We ran transition-state theory with Eckart tunneling on PBE0-D3(BJ)//ωB97X-D3(BJ) on the vapor-phase conversion of RhCl(CO)$_2$ and SiF$_4$ into RhF(CO)$_2$ and SiClF$_3$ by exchange of ligands (remark: not checked against measurements; in ωB97M-V at 300 °C it's limited by the products' separation, so only an upper bound; overstated, as the saddle lies below the reactants) and found that its log₁₀ of the rate coefficient in cm³ molecule⁻¹ s⁻¹ at 100 °C in the high-pressure limit is -25.3, its log₁₀ of the rate coefficient in cm³ molecule⁻¹ s⁻¹ at 200 °C in the high-pressure limit is -21.8, its log₁₀ of the rate coefficient in cm³ molecule⁻¹ s⁻¹ at 300 °C in the high-pressure limit is -19.4 and its log₁₀ of the rate coefficient in cm³ molecule⁻¹ s⁻¹ at 400 °C in the high-pressure limit is -17.8.
We ran transition-state theory with Eckart tunneling on PBE0-D3(BJ)//ωB97X-D3(BJ) on the gas-phase oxidative addition Rh(C2H4)Cp + HF → RhH(C2H4)CpF (remark: the same calculation in ωB97M-V missed its lab check on rates; may be far slower at low pressure) and found that its log₁₀ of the rate coefficient in cm³ molecule⁻¹ s⁻¹ at 100 °C in the high-pressure limit is -15.9, its log₁₀ of the rate coefficient in cm³ molecule⁻¹ s⁻¹ at 200 °C in the high-pressure limit is -15.4, its log₁₀ of the rate coefficient in cm³ molecule⁻¹ s⁻¹ at 300 °C in the high-pressure limit is -14.9 and its log₁₀ of the rate coefficient in cm³ molecule⁻¹ s⁻¹ at 400 °C in the high-pressure limit is -14.6.
We ran transition-state theory with Eckart tunneling on PW6B95-D3(BJ)//ωB97X-D3(BJ) on the gas-phase protolysis Ni(CH2CHCH2)Cp + H2O2 → Ni(OOH)Cp + CH3CHCH2 (remark: the same calculation in ωB97M-V missed its lab check on rates; needs a change of spin, so may be far slower; another path, which needs no crossing of spins, may set the rate) and found that its log₁₀ k$_∞$ at 100 °C (triplet PES, k$_∞$ in cm³ molec⁻¹ s⁻¹) is -21.8, its log₁₀ k$_∞$ at 200 °C (triplet PES, k$_∞$ in cm³ molec⁻¹ s⁻¹) is -20.0, its log₁₀ k$_∞$ at 300 °C (triplet PES, k$_∞$ in cm³ molec⁻¹ s⁻¹) is -18.7 and its log₁₀ k$_∞$ at 400 °C (triplet PES, k$_∞$ in cm³ molec⁻¹ s⁻¹) is -17.8.
We ran transition-state theory with Eckart tunneling on PW6B95-D3(BJ)//ωB97X-D3(BJ) on the gas-phase conversion of GeCl(NH$_2$)$_3$ to Ge(NH$_2$)$_4$ via protonolysis by NH$_3$ with release of HCl (remark: the same calculation in ωB97M-V missed its lab check on rates) and found that its log₁₀ of the rate coefficient in cm³ molecule⁻¹ s⁻¹ at 100 °C in the high-pressure limit is -20.0, its log₁₀ of the rate coefficient in cm³ molecule⁻¹ s⁻¹ at 200 °C in the high-pressure limit is -18.0, its log₁₀ of the rate coefficient in cm³ molecule⁻¹ s⁻¹ at 300 °C in the high-pressure limit is -17.0 and its log₁₀ of the rate coefficient in cm³ molecule⁻¹ s⁻¹ at 400 °C in the high-pressure limit is -16.4.
We ran transition-state theory with Eckart tunneling on ωB97M-V//ωB97X-D3(BJ) on the gas-phase protolysis Rh(CH2CHCH2)3 + CH3SH → Rh(CH2CHCH2)2(CH3S) + CH3CHCH2 (remark: this method missed its lab check on rates) and found that its log₁₀ of the rate coefficient in cm³ molecule⁻¹ s⁻¹ at 100 °C in the high-pressure limit is -19.6, its log₁₀ of the rate coefficient in cm³ molecule⁻¹ s⁻¹ at 200 °C in the high-pressure limit is -18.7, its log₁₀ of the rate coefficient in cm³ molecule⁻¹ s⁻¹ at 300 °C in the high-pressure limit is -18.1 and its log₁₀ of the rate coefficient in cm³ molecule⁻¹ s⁻¹ at 400 °C in the high-pressure limit is -17.7.
When the gas-phase conversion of Hf(CH$_3$O)(NH$_2$)$_3$ to Hf(NH$_2$)$_4$ via protonolysis by NH$_3$ with release of CH$_3$OH is calculated with transition-state theory with Eckart tunneling on PBE0-D3(BJ)//ωB97X-D3(BJ) (remark: the same calculation in ωB97M-V missed its lab check on rates), the log₁₀ of the rate coefficient in cm³ molecule⁻¹ s⁻¹ at 100 °C in the high-pressure limit is -19.4, the log₁₀ of the rate coefficient in cm³ molecule⁻¹ s⁻¹ at 200 °C in the high-pressure limit is -17.8, the log₁₀ of the rate coefficient in cm³ molecule⁻¹ s⁻¹ at 300 °C in the high-pressure limit is -17.0 and the log₁₀ of the rate coefficient in cm³ molecule⁻¹ s⁻¹ at 400 °C in the high-pressure limit is -16.3.
We ran transition-state theory with Eckart tunneling on PW6B95-D3(BJ)//ωB97X-D3(BJ) on the gas-phase ligand exchange Rh(C2H4)2(acac) + SiH3N(CH3)2 → Rh(N(CH3)2)(C2H4)2 + SiH3OC(CH3)(CHC(CH3)(O)) (acac: acetylacetonate) (remark: not checked against measurements; in ωB97M-V at 300 °C it's limited by the products' separation, so only an upper bound) and found that its log₁₀ of the rate coefficient in cm³ molecule⁻¹ s⁻¹ at 100 °C in the high-pressure limit is -29.6, its log₁₀ of the rate coefficient in cm³ molecule⁻¹ s⁻¹ at 200 °C in the high-pressure limit is -25.1, its log₁₀ of the rate coefficient in cm³ molecule⁻¹ s⁻¹ at 300 °C in the high-pressure limit is -22.6 and its log₁₀ of the rate coefficient in cm³ molecule⁻¹ s⁻¹ at 400 °C in the high-pressure limit is -21.6.
When the gas-phase abstraction Al(CH3CH(CH3)O)(CH3)2 + Cl → Al(CH3CH(CH3)O)(CH2)(CH3) + HCl is calculated with transition-state theory with Eckart tunneling on ωB97M-V//ωB97X-D3(BJ) (remark: overstated, as the saddle lies below the reactants; the pair may be trapped as a complex), the log₁₀ of the rate coefficient in cm³ molecule⁻¹ s⁻¹ at 100 °C in the high-pressure limit is -9.5, the log₁₀ of the rate coefficient in cm³ molecule⁻¹ s⁻¹ at 200 °C in the high-pressure limit is -9.8, the log₁₀ of the rate coefficient in cm³ molecule⁻¹ s⁻¹ at 300 °C in the high-pressure limit is -10.1 and the log₁₀ of the rate coefficient in cm³ molecule⁻¹ s⁻¹ at 400 °C in the high-pressure limit is -10.4.